formula & symmetry & functional & volume [Å³/atom] \\
\hline
NiFe3As4 & #11 & DFT (r2SCAN) & 14.1 \\